PET-MAD-S 1.6+D3(BJ) (machine-learned potential) run on Pb2HfTiO6 in I4/m, No. 87, (001) biaxial strain, ε = -0.8% finished: cell volume per atom = 12.8 Å3/atom
Tersoff (force field) run on Ge7Si3 in R3m, No. 160, -1% [11-20] uniaxial strain finished: ΔE vs. the undeformed cell = 0.980 meV atom⁻¹, σ (uniaxial, tension positive) = -1.434 GPa
PET-OMat-S (machine-learned potential) run on NbCoCu in Imma, No. 74, (001) biaxial strain, ε = -1.6% finished: cell volume per atom = 13.1 Å3/atom
MACE-MPA-0 (machine-learned potential) run on TiP-type HfP finished: cell volume per atom = 17.9 Å3/atom
PET-OMAD-S (machine-learned potential) run on In2GaN2As in P3m1, No. 156, -1% [0001] uniaxial strain finished: ΔE vs. the undeformed cell = 0.695 meV atom⁻¹, σ (uniaxial, tension positive) = -1.286 GPa
PBEsol run on rock-salt LaS finished: C44 = 23.61 GPa, isotropic Poisson ratio (VRH) = 0.292, isotropic aggregate VP = 5.062 km s⁻¹, transverse acoustic velocity vT in polycrystalline form = 2.742 km s⁻¹, Debye temperature ΘD from the average sound velocity = 313.7 K [experimental value: Debye temperature 276 K (NaCl type, calorimetric, from specific heat at helium temperatures)]
rev-vdW-DF2 run on W3MoS5Se3 in P3m1, No. 156 finished: crystal density = 7.647 g/cm^3, ⟨dNN⟩ = 2.459 Å, length of lattice vector a = 3.217 Å, c-axis lattice parameter = 25.31 Å, average Mo-site bond length (6 nearest neighbors) = 2.472 Å
EAM (force field) run on CoCu in R-3m, No. 166 finished: bulk modulus B0 = 140 GPa
MACE-MPA-0 (machine-learned potential) run on CsCaHfNbO6 in F-43m, No. 216 finished: cell volume per atom = 14.2 Å3/atom
LDA run on spinel ZnGa2O4 in Fd-3m, +3.6% uniaxial strain along [111] finished: cell volume per atom = 10.4 Å3/atom
PBE run on L10 PdAu in P4/mmm finished: cell volume per atom = 16.5 Å3/atom
SevenNet-l3i5 (machine-learned potential) run on CrTaNbC3 in I4mm, No. 107 finished: formation energy per atom = -0.27 eV/atom